DFT results

| compound | space group | case | theory | remark | result |
|---|---|---|---|---|---|
| Ni | Fm-3m | interstitial F at the 1/2⟨110⟩ edge dislocation, Burgers vector 1/2⟨110⟩, line along ⟨112⟩, glide plane (111), one defect per 8.7 Å of line | RPBE | - | shortest bond length of F at the dislocation core 2.02 Å; Löwdin atomic charge of F at the dislocation core -0.59 e; Hirshfeld μ(F), core site 0.07 μ_B; distance of the lowest-energy site from the dislocation core centre 3.1 Å; percentage excess in Voronoi volume at its preferred site in the pristine core 4.5 % |
| substitutional Pt at a lattice site 0.7 Å below the stepped Ir(211) surface | - | - | rev-vdW-DF2 | - | Pt z-coordinate relative to the top atoms of the clean slab (positive towards vacuum) -0.60 Å; Δr(Pt) relative to the lattice site 0.12 Å; Pt–Ir NN distance 2.67 Å; Bader charge on Pt -0.15 e; largest host-lattice atomic displacement u_max 0.04 Å |
| gas-phase reaction AlH(CH3)I → AlH(CH3) + I | - | - | CCSD(T)//PBE0-D3(BJ) | not checked against measurements | molar reaction enthalpy at 298 K 358.2 kJ mol⁻¹ |
| beta-Si3N4 | P63/m | Ge on Si's site, charge -1, spin 1/2, about Cs symmetry, nucleus: N with 2 Si at 1.70 Å and 1 Ge at 1.88 Å, 1.88 Å from the atom with the most spin | hybrid DFT (HSE06) | this charge is never the stable one | a_iso(¹⁴N) 20.3 MHz; axial part b of the ¹⁴N hyperfine interaction (A∥ = a_iso + 2b) 1.35 MHz; ¹⁴N nuclear quadrupole coupling constant -2.51 MHz; EFG asymmetry parameter η 0.38; net unpaired spin inside the atomic Voronoi polyhedron 0.033 electrons; PAW-sphere s spin population of the atom 0.006 electrons |
| reaction TiBr* → Ti* + Br* on Si-terminated TiSi(210) (axes b < c < a) | - | - | optB88-vdW//rev-vdW-DF2 | this method puts whole depositions too far uphill | energy of reaction with all species adsorbed separately 1.02 eV |
| hexagonal SiC (4H, P6₃mc) containing 7.6×10²⁰ Sb atoms/cm³ in place of 1.56% of the C atoms | - | ordered neutral h-site dopants, 4 Si neighbors, undoped-host lattice (r2SCAN), site sym. 3m, w/o SOC | HSE06 on r2SCAN geometries | not checked against measurements; another form is close in energy, and other methods may prefer it; the valence band edge is ill-defined | calculated mean energy of the in-gap dopant band (VBM = 0) 0.23 eV; calculated lower edge of the in-gap impurity band relative to the VBM 0.21 eV; calculated maximum energy of the in-gap impurity band (IB), referenced to Ev 0.34 eV; occupancy of the in-gap impurity band 100 %; Sb contribution to the impurity band in the band gap 27 %; total projected weight of the in-gap impurity states on Sb's neighbors 10 % |
| anatase TiO2 | I41/amd | interstitial Co | DFT (r2SCAN) | - | Bader charge of the Co atom in charge state +3 1.49 e; Bader charge of the Co atom in charge state +2 1.32 e; Bader charge of the Co atom in charge state +1 1.04 e |
| 5-coordinated surface site of ScF3 (100) | - | reaction ScCl2* + F* + SiCl4(g) → ScCl3* + SiFCl3(g) at a top Sc atom (originally bonded to 5 F), in-plane supercell area: 1.62 nm2 | rev-vdW-DF2//r2SCAN+rVV10 | not checked against measurements; a state may be metastable | reaction energy of the ligand uptake step -0.03 eV |
| bare Rh(111) | - | O atom (bonded to C and Si, and to Rh of the surface) of intact adsorbed SiMe3(OMe), coverage 1.01 per nm² | r2SCAN ΔSCF on r2SCAN+rVV10 geometries | its lab check passed, but had no case like this | oxygen 1s electron binding energy below the Fermi level after calibration against a single experimental peak 532.27 eV |
| amorphous HfO2 with 6.7 OH per nm² | - | trichloro(cyclopentadienyl)hafnium adsorbed, 1.19 nm² cell | transition-state theory on HSE06-D3(BJ)//r2SCAN+rVV10 | not checked against measurements; one patch of a glass that a learned potential made | activation energy of non-dissociative desorption at 250 °C (Arrhenius) 2.42 eV; log10 of the rate constant for non-dissociative desorption in s⁻¹ at 150 °C -9.7; log10 of the rate constant for non-dissociative desorption in s⁻¹ at 250 °C -4.1; log10 of the rate constant for non-dissociative desorption in s⁻¹ at 350 °C -0.4; log10 of the rate constant for non-dissociative desorption in s⁻¹ at 450 °C 2.3 |
| nitrogen substituting for oxygen in amorphous indium gallium zinc oxide (In:Ga:Zn = 1:2:1) | - | O site, d(O–Zn) = 1.93, 1.94, 2.01 Å and d(O–Ga) = 2.02 Å in the defect-free cell | hybrid DFT (HSE06) | a learned potential made the glass; not checked against measurements, and a related check on crystals missed; the RPA puts such levels lower in energy; one site in one model | trap depth Ec − Et (+/−) 0.89 eV |
| dissociative ionization of gaseous SnH by electron impact to form Sn⁺ + H + 2 e⁻ | - | - | CCSD(T)//ωB97X-D3(BJ) | not checked against measurements | minimum energy thermochemically required for the reaction at 0 K 9.65 eV |
| corundum (aluminium oxide) | - | hydrogen at an interstitial site (H_i), charge state +1 | DFT (PBEsol) | - | H–Al distance to the 2nd nearest Al atom 2.12 Å; radial H–Al force constant kr (2nd closest neighbouring Al atom) 3.6 eV/Å²; distance between H and its 3rd closest O neighbor 2.17 Å; spring constant for stretching between hydrogen and the 3rd closest oxygen atom -0.6 eV/Å²; H–O distance (4th nearest O atom) 2.28 Å; H–O stretching force constant for the 4th nearest O atom -0.6 eV/Å² |
| reaction of [SiF4(OH)2]²⁻ with HF in water to give [SiF5(OH)]²⁻ and H2O | - | - | PBE0-D3(BJ)/SMD//B3LYP-D4 with 12 explicit outer waters | not checked against measurements, and ωB97M-V/SMD's mean absolute error on binding constants is 1.8 log units | log K at 25 °C 7.3 |
| LuNiGa4 | Cmcm | r2SCAN-relaxed structure, a < c < b | hybrid DFT (HSE06) | - | ballistic conductance per unit area across the (001) plane 0.479 ×10¹⁵ S/m²; ballistic conductance per unit area across the (100) plane 0.571 ×10¹⁵ S/m²; ballistic conductance per unit area across the (010) plane 0.344 ×10¹⁵ S/m²; ballistic conductance per unit area across the (110) plane 0.558 ×10¹⁵ S/m²; ballistic conductance per unit area across the (101) plane 0.546 ×10¹⁵ S/m²; ballistic conductance per unit area across the (011) plane 0.457 ×10¹⁵ S/m² |
| 4H-SiC | P63mc | Ru on Si's site, 4H polytype, hexagonal (h) Si site, neutral, averaged over directions | HSE06 (partly with r2SCAN force constants) + T-matrix and Boltzmann transport | the same calculation in r2SCAN missed its lab check; rough, as it's largely extrapolated to long waves; from a small supercell, whose images affect the defect strongly | κ_lat(300 K) at a defect concentration of 1×10²¹ cm⁻³ 66.2 W/(m·K) |
| Ti(CH3)Cl3* dissociation to TiCl3* + CH3* on Si-terminated TiSi2 (C54) (111) | - | - | optB88-vdW//rev-vdW-DF2 | the same calculation in rev-vdW-DF2 missed its lab check; the surface itself rearranges | activation energy from the adsorbed reactant 0.20 eV; saddle-point energy with respect to the gaseous reactant -0.94 eV |
| second intermediate of Ge-O bond breaking in the aqueous etching of GeO2 by HCl (modeled with the Ge(OH)3-OGe(OH)3 cluster) | - | 3 further explicit waters, etchant at 1 mol/L, its parts already together, associative path; at this point: adduct | ωB97M-V/SMD//B3LYP-D4 | - | bond order (Wiberg) of the Ge–O linkage to the departing fragment 0.41; IAO atomic charge at the Ge centre 1.61 e; partial charge on the leaving oxygen from intrinsic atomic orbital analysis -0.79 e; Wiberg bond index (WBI) for the new Ge-Cl bond 0.62 |
| amorphous InGaZnO4 with 6.9 OH groups/nm² | - | Ta atom (bonded to 5 N, and to O of the surface) of intact adsorbed Ta(NMe2)5, adsorbed at an areal density of 0.86/nm² | HSE06 ΔSCF on r2SCAN+rVV10 geometries | its lab check passed, but had no case like this; one small patch, and a learned potential made the glass; the surface is metastable, as it has a lower form; its calibration, in a metal, may not carry over; at best metastable, as a reacted form is lower; less sure for a transition metal in a compound | EB(Ta 4f7/2) (adsorbate-free surface E_vac = 0, calibrated to one experimental line) 29.57 eV |
| gas-phase reaction PBr2 → PBr + Br | - | - | a collision-limit estimate on r2SCAN-D4//PBE0-D3(BJ) | not checked against measurements | upper-bound log10 k(p→∞) at 200 °C, with k in s⁻¹ -14.0; upper-bound log10 k(p→∞) at 300 °C, with k in s⁻¹ -8.9; upper-bound log10 k(p→∞) at 400 °C, with k in s⁻¹ -5.2 |
| amorphous SiO2 with 4.1 OH/nm² | - | reaction O-H* + Ru(EtCp)2 → O-Ru(EtCp)* + EtCpH (Ru(EtCp)2 = bis(ethylcyclopentadienyl)ruthenium) at a full inhibitor layer of trimethoxy(propyl)silane (bound by Si(nPr)(OMe)3 + H* → SiC5H13O2* + CH4O; 2.8 per nm²), less one molecule per cell,, 10 Pa gas pressure, 1.45 nm² cell | transition-state theory on HSE06-D3(BJ)//r2SCAN+rVV10 | not checked against measurements; one patch of a glass that a learned potential made; the slab has a lower form; with estimated vibrations | Arrhenius parameter Ea for the rate constant from the adsorbed state at 250 °C 2.60 eV; log10 of the first-order rate constant for reaction of the adsorbed species, in s⁻¹, at 250 °C -14.0; log10(k_−1/s⁻¹) for the reverse step at 250 °C 5.8; Arrhenius activation energy of the gaseous product's desorption step, 250 °C 1.04 eV; lg(k_des/s⁻¹) for gaseous product desorption, T = 250 °C 7.7; log10 of the reactive uptake coefficient at 250 °C -25.2 |
| the gas-phase ion-pair formation e⁻ + FeBr2(CO)2 → FeBr(CO)2⁺ + Br⁻ + e⁻ | - | - | PBE0-D3(BJ)//ωB97X-D3(BJ) | not checked against measurements | minimum energy thermochemically required for the reaction at 0 K 7.31 eV |
| cleavage of the Mn(CO)2–CO bond in gas-phase Mn(CO)3 | - | - | r2SCAN-D4//ωB97X-D3(BJ) | not checked against measurements | 0 K bond dissociation energy 1.12 eV |
| the reaction SiBr2CH3* → CH3* + SiBr2* on Si-terminated TaSi2(10-12) | - | - | optB88-vdW//rev-vdW-DF2 | the same calculation in rev-vdW-DF2 missed its lab check | activation energy from the adsorbed reactant 0.94 eV |